Ni2Fe3(10-11) surface (space group R-3m), 9.9-Å-thick slab; WC; E_surf: 3.03 J/m^2
HfZrNbN3 (space group Imm2), (010) surface, 9.0 Å film; DFT (PBE); E_surf: 1.42 J/m^2
CoMnB2(100) surface (space group Pmn21), 9.0-Å-thick slab; DFT (PBEsol); E_surf: 3.38 J/m^2
Ti2Pt2GeSi (space group R3m), (11-20) surface, 4.2 Å film; PET-MAD-S 1.6 (machine-learned potential); E_surf: 2.03 J/m^2
TiIrSi2 (space group Pmc21), (010) surface, 9.3 Å film; r2SCAN meta-GGA; E_surf: 1.65 J/m^2
Zr5CN4(100) surface (space group C2/m), 18.7-Å-thick slab; WC (remark: doubtful: it includes the strain energy of another functional's geometry); E_surf: 2.98 J/m^2
arsenopyrite FeAsS(001) surface, 5.3-Å-thick slab; PBE+U (remark: doubtful: it includes the strain energy of another functional's geometry); E_surf: 0.87 J/m^2
ordered CdSe0.5Te0.5(100) surface (space group P4/nmm), 6.3-Å-thick slab; WC (remark: doubtful: it includes the strain energy of another functional's geometry); E_surf: 0.65 J/m^2
GaVSb(0001) surface (space group P3112), 6.9-Å-thick slab; PET-OMat-S (machine-learned potential); E_surf: 0.85 J/m^2
Zn6As3BrCl2(10-10) surface (space group P31m), 18.5-Å-thick slab; r2SCAN meta-GGA; E_surf: 0.13 J/m^2
Li4NH(001) surface (space group I41/a), 12.3-Å-thick slab; DFT (PBEsol); E_surf: 0.88 J/m^2
CrNbGe(10-10) surface (space group P-62m), 5.8-Å-thick slab; revPBE (remark: doubtful: it includes the strain energy of another functional's geometry); E_surf: 2.28 J/m^2